DFT results

compound  symmetry  case  theory  shortest B-N distance (among the unstrained crystal's neighbours, at the highest stress) [Å]  longest B-N distance (among the unstrained crystal's neighbours, at the highest stress) [Å]
BN (boron nitride)  P6<sub>3</sub>mc  hexagonal wurtzite, tensile loading parallel to [0001], cell otherwise free to deform  r²SCAN  1.55  1.78